First-principles data

Formula & Space group & Functional & Result \\
\hline
CN5Ta6 & R32 & PET-OMat-S (machine-learned potential) & elastic stiffness coefficient c44 182.7 GPa; Poisson's ratio (Hill) 0.235; polycrystalline longitudinal elastic wave velocity vl 6.509 km s⁻¹; transverse sound velocity vt of the polycrystalline aggregate 3.830 km s⁻¹; θD from elastic constants 567.7 K \\
Ti2TaCd & Fm-3m & DFT-PBEsol & elastic stiffness coefficient c44 53.43 GPa; orientationally averaged unscreened plasma frequency 3.823 eV; orientation-averaged ρλ product 10.35 10⁻¹⁶ Ω m²; Poisson's ratio (Hill) 0.375; polycrystalline longitudinal elastic wave velocity vl 4.435 km s⁻¹; transverse sound velocity vt of the polycrystalline aggregate 1.985 km s⁻¹ \\